First-principles data

[DFT (LDA)] Cs3BaH5 (P-3m1): net magnetization = 0.00 Bohr magnetons per atom
[r2SCAN+rVV10] Cd2OF2 (P-3m1): net magnetization = 0.00 Bohr magnetons per atom
[DFT-r2SCAN] D022 TaPd3 (I4/mmm): net magnetization = 0.00 Bohr magnetons per atom
[DFT-r2SCAN] Pt2CuZn (P4/mmm): net magnetization = 0.00 Bohr magnetons per atom
[DFT-PBE] CsLi₄Pt₈ intermetallic (#187): net magnetization = 0.00 Bohr magnetons per atom
[DFT-PBE] BaTi3S6 (P-31m): net magnetization = 0.00 Bohr magnetons per atom
[DFT-r2SCAN] ThNi₂Sn₂ intermetallic (#129): net magnetization = 0.00 Bohr magnetons per atom
[DFT-r2SCAN] NdCu₃Al₂ intermetallic (#65) (remark: 4f moments left out): net magnetization = 0.00 Bohr magnetons per atom
[DFT-r2SCAN] YPd2Si2 (I4/mmm): net magnetization = 0.00 Bohr magnetons per atom
[r2SCAN+rVV10] barium mercury zinc sulfide (BaHg₂ZnS₄) (#23): net magnetization = 0.00 Bohr magnetons per atom
[r2SCAN+rVV10] CaBeZnAs2 (P2/m): net magnetization = 0.00 Bohr magnetons per atom
[DFT-r2SCAN] B2 LiMg: net magnetization = 0.00 Bohr magnetons per atom
[DFT-r2SCAN] vanadium molybdenum sulfide (VMo₃S₇) (#146) (remark: the magnetic order is undecided): net magnetization = 0.00 Bohr magnetons per atom
[DFT-PBE] rocksalt CdSe: net magnetization = 0.00 Bohr magnetons per atom
[rev-vdW-DF2] sodium zinc palladium chloride (Na₂Zn₃PdCl₁₂) (#162): net magnetization = 0.00 Bohr magnetons per atom
[r2SCAN+rVV10] Li3P (Fm-3m): net magnetization = 0.00 Bohr magnetons per atom